Calculated properties

Formula	Symmetry	System	expt.	Theory	Remark	Result
cubic Ba₂ISb₇	P2₁3	(111)-oriented surface	-	r2SCAN	perhaps lowered by a distortion	surface energy σ 0.3 J m-2
LiBaP	P-6m2	(11-22) surface	-	the study of adsorption in HSE06+D4 (starting from r²SCAN's structures)	-	adsorption energy E_ads of CO calculated using HSE06 with the D4 dispersion correction -0.98 eV
hexagonal F₉O₆Rb₅Ti₄	P6₃/mmc	-	-	HSE06	-	computed Eg^dir 4.55 eV; computed Eg^SOC 4.54 eV; volumetric mass density 4.19 g/cm^3; decomposition energy ΔEd (compound minus competing phases) 22 meV atom⁻¹
rhombohedral Fe₂Pd₃	R3̄m	-	-	r2SCAN	-	volumetric mass density 10.21 g/cm^3; decomposition energy ΔEd (compound minus competing phases) 69 meV atom⁻¹; cohesion energy 4.40 eV atom⁻¹; D(EF) 0.66 per eV per atom
hexagonal Hf₃N₄Na	P6₃/mmc	(0001)-oriented surface	-	r2SCAN	-	surface energy σ 1.1 J m-2
monoclinic Gd₈O₃₂OsTa₇	C2	-	-	r2SCAN	-	shear modulus 74 GPa; Young's modulus 192 GPa
monoclinic N₆TaZr₅	C2/m	-	-	r2SCAN	-	shear modulus 155 GPa; Young's modulus 392 GPa
triclinic Al₁₃MgNaTe₂₀	P1	-	-	a fit to the RPA's screening (on r²SCAN's bands)	-	inverse screening length μ 1.13 Å⁻¹
trigonal Ge₁₀LiMoSe₄Te₈	P3m1	-	-	r²SCAN+rVV10	-	atomic volume 25 Å³ per atom
orthorhombic CsGe₄Hf₄Te₄	Cmmm	-	-	r²SCAN+rVV10	-	computed band-gap energy 0.0 eV
orthorhombic O₂Ti	Cmce	-	O2Ti (rutile, P42/mnm): mean surface energy 2.2 J/m² (calorimetry)	r2SCAN	-	average surface energy of the equilibrium crystal shape 0.65 J m-2; relative area of the most exposed facet family in the Wulff construction 49 %; Wulff shape flatness 1.81; elongation of the equilibrium morphology 1.29; sphericity of the equilibrium crystal shape 0.81; formation energy of a 5 nm nanoparticle -3.226 eV atom⁻¹
trigonal Si₂₆Tl₃	P3̄m1	-	-	PBEsol	-	formation enthalpy 0.0 eV atom⁻¹